First-principles data

According to r²SCAN+rVV10, the (001) surface of pyrite-type iron ditelluride (Pa-3) (15.4 Å thick) has a computed smallest valence-to-conduction band gap at the same k-point of 0.333 eV.
At the HSE06 level, the (100) surface of monoclinic Mg2HfO4 (C2/m) (10.6 Å thick) shows a computed smallest valence-to-conduction band gap at the same k-point of 5.727 eV.
At the HISS level, trigonal CsTlZn2Sb2 (P-3m1) shows a computed smallest valence-to-conduction band gap at the same k-point of 1.215 eV.
At the HSEsol level, monoclinic scandium(III) telluride (C2/m) shows a computed smallest valence-to-conduction band gap at the same k-point of 1.529 eV.
At the HSE03 level, the (010) surface of monoclinic SnZnO2 (Pm) (5.1 Å thick) shows a computed smallest valence-to-conduction band gap at the same k-point of 2.293 eV.
According to r²SCAN-L, MgNiO3 (Pnma) (remark: doubtful: the gap is so narrow that the bands may be crossed or inverted) has a computed smallest valence-to-conduction band gap at the same k-point of 0.099 eV.
According to HSEsol, the (001) surface of LiPoO2Br (P21/m) (14.4 Å film) has a computed smallest valence-to-conduction band gap at the same k-point of 2.907 eV.
At the HSE06 level, the (110) surface of SrAg2Te2 (C2/c) (9.7 Å film) shows a computed smallest valence-to-conduction band gap at the same k-point of 1.812 eV.